Computed values

1. HfZrO4 in Pc, C on O's site next to Ta on Hf's site, polar orthorhombic phase, Hf and Zr in alternate (001) planes, charge 0, spin 1/2, on the O site with 2 Hf and 1 Zr at a mean 2.11 Å, about C1 symmetry, nucleus: O with 1 Hf at 2.05 Å, 1 Ta at 2.11 Å and 1 Zr at 2.19 Å, 2.69 Å from the atom with the most spin: HSE06 (remark: this charge is never the stable one) smallest-magnitude principal value of the ¹⁷O hyperfine tensor -3.63 MHz, ¹⁷O principal hyperfine coupling constant (middle by magnitude) -3.85 MHz, principal component of A(¹⁷O) with the largest absolute value -23.6 MHz, core spin-polarisation contribution to A_iso(¹⁷O) 5.21 MHz
2. zircon-type HfSiO₄, complex of a N-for-O substitution and a P-for-Si substitution (N_O–P_Si), charge -1, spin 1/2, about C1 symmetry, nucleus: O with 1 Si at 1.61 Å and 2 Hf at 2.18 to 2.19 Å, 2.19 Å from the atom with the most spin, the lower in isotropic coupling's size of 2 such: HSE06 (remark: this charge is never the stable one) smallest-magnitude principal value of the ¹⁷O hyperfine tensor 4.53 MHz, ¹⁷O principal hyperfine coupling constant (middle by magnitude) 9.21 MHz, principal component of A(¹⁷O) with the largest absolute value 9.65 MHz, core spin-polarisation contribution to A_iso(¹⁷O) 0.21 MHz
3. m-HfO₂, complex of an In-for-Hf substitution and a Lu-for-Hf substitution (In_Hf–Lu_Hf), charge -1, spin 1/2, about C1 symmetry, nucleus: O with 3 Hf at 2.05 to 2.15 Å, 2.65 Å from the atom with the most spin: HSE06 (remark: this charge is never the stable one) smallest-magnitude principal value of the ¹⁷O hyperfine tensor -1.38 MHz, ¹⁷O principal hyperfine coupling constant (middle by magnitude) -1.84 MHz, principal component of A(¹⁷O) with the largest absolute value -41.6 MHz, core spin-polarisation contribution to A_iso(¹⁷O) 11.2 MHz
4. zircon (ZrSiO₄), complex of a F-for-O substitution and a H interstitial defect (F_O–Hᵢ), charge -1, spin 1/2, about C1 symmetry, nucleus: O with 1 Si at 1.61 Å and 2 Zr at 2.19 Å, 2.19 Å from the atom with the most spin, the higher in isotropic coupling's size of 2 such: HSE06 smallest-magnitude principal value of the ¹⁷O hyperfine tensor 1.83 MHz, ¹⁷O principal hyperfine coupling constant (middle by magnitude) 6.10 MHz, principal component of A(¹⁷O) with the largest absolute value 6.70 MHz, core spin-polarisation contribution to A_iso(¹⁷O) 0.43 MHz
5. corundum (Al₂O₃), complex of a Ga-for-Al substitution and a vacancy on the Al sublattice (Ga_Al–V_Al), charge -1, spin 1, about C1 symmetry, nucleus: O with 4 Al at 1.86 to 2.04 Å, 9.21 Å from the atom with the most spin: HSE06 smallest-magnitude principal value of the ¹⁷O hyperfine tensor 0.85 MHz, ¹⁷O principal hyperfine coupling constant (middle by magnitude) 0.94 MHz, principal component of A(¹⁷O) with the largest absolute value -28.6 MHz, core spin-polarisation contribution to A_iso(¹⁷O) 8.14 MHz
6. α-quartz GeO₂, complex of a F-for-O substitution and a F-for-O substitution (F_O–F_O), charge -1, spin 1/2, about C1 symmetry, nucleus: O with 2 Ge at 1.72 to 1.82 Å, 4.06 Å from the atom with the most spin: HSE06 (remark: this charge is never the stable one) smallest-magnitude principal value of the ¹⁷O hyperfine tensor -36.3 MHz, ¹⁷O principal hyperfine coupling constant (middle by magnitude) -37.1 MHz, principal component of A(¹⁷O) with the largest absolute value -72.8 MHz, core spin-polarisation contribution to A_iso(¹⁷O) 9.32 MHz
7. hexagonal La₂O₃ in P-3m1, complex of a Hf-for-La substitution and an O self-interstitial (Hf_La–Oᵢ), charge +2, spin 1/2, about C1 symmetry, nucleus: O with 1 O at 2.43 Å and 5 La at 2.65 to 2.77 Å, with the most spin: HSE06 smallest-magnitude principal value of the ¹⁷O hyperfine tensor 47.3 MHz, ¹⁷O principal hyperfine coupling constant (middle by magnitude) 48.3 MHz, principal component of A(¹⁷O) with the largest absolute value -274 MHz, core spin-polarisation contribution to A_iso(¹⁷O) 93.9 MHz
8. MgO, complex of a N-for-O substitution and a Ti-for-Mg substitution (N_O–Ti_Mg), charge -1, spin 1, about C2 symmetry, nucleus: O with 6 Mg at 2.09 to 2.12 Å, 4.71 Å from the atom with the most spin, mean of 4 alike: HSE06 smallest-magnitude principal value of the ¹⁷O hyperfine tensor -0.26 MHz, ¹⁷O principal hyperfine coupling constant (middle by magnitude) -0.28 MHz, principal component of A(¹⁷O) with the largest absolute value -0.65 MHz, core spin-polarisation contribution to A_iso(¹⁷O) 0.02 MHz
9. monoclinic ZrO2 in P21/c, Cl on O's site next to Sc on Zr's site, charge +1, spin 1/2, on the O site with 3 Zr at a mean 2.09 Å, about C1 symmetry, nucleus: O with 2 Zr at 2.18 to 2.26 Å, 1 Sc at 2.30 Å and 1 Cl at 2.40 Å, with the most spin: HSE06 (remark: this charge is never the stable one) smallest-magnitude principal value of the ¹⁷O hyperfine tensor 71.5 MHz, ¹⁷O principal hyperfine coupling constant (middle by magnitude) 72.1 MHz, principal component of A(¹⁷O) with the largest absolute value -291 MHz, core spin-polarisation contribution to A_iso(¹⁷O) 104 MHz
10. c-In₂O₃, vanadium-for-In substitution, charge 0, spin 1, on the In site with 6 O at a mean 2.19 Å, about C2 symmetry, nucleus: O with 1 V at 2.07 Å and 3 In at 2.17 to 2.25 Å, 2.07 Å from the atom with the most spin, mean of 2 alike: HSE06 smallest-magnitude principal value of the ¹⁷O hyperfine tensor 0.06 MHz, ¹⁷O principal hyperfine coupling constant (middle by magnitude) 2.09 MHz, principal component of A(¹⁷O) with the largest absolute value 4.34 MHz, core spin-polarisation contribution to A_iso(¹⁷O) -0.77 MHz
11. cubic Y₂O₃ in Ia-3, complex of an Al-for-Y substitution and a N-for-O substitution (Al_Y–N_O), charge +2, spin 1/2, on the Y site with 6 O at a mean 2.28 Å, about C1 symmetry, nucleus: O with 1 N at 1.39 Å and 3 Y at 2.27 to 2.54 Å, 1.39 Å from the atom with the most spin: HSE06 smallest-magnitude principal value of the ¹⁷O hyperfine tensor 12.4 MHz, ¹⁷O principal hyperfine coupling constant (middle by magnitude) 16.1 MHz, principal component of A(¹⁷O) with the largest absolute value -82.9 MHz, core spin-polarisation contribution to A_iso(¹⁷O) 25.2 MHz
12. tetragonal SrTiO₃, Ru-for-Ti substitution (Ru_Ti), charge -1, spin 1/2, about C4h symmetry, nucleus: O with 2 Ti at 1.94 to 1.98 Å and 2 Sr at 2.66 to 2.69 Å, 4.26 Å from the atom with the most spin, mean of 4 alike: HSE06 (remark: some of the distortion may be the host's own) smallest-magnitude principal value of the ¹⁷O hyperfine tensor 0.02 MHz, ¹⁷O principal hyperfine coupling constant (middle by magnitude) 0.03 MHz, principal component of A(¹⁷O) with the largest absolute value -1.66 MHz, core spin-polarisation contribution to A_iso(¹⁷O) 0.31 MHz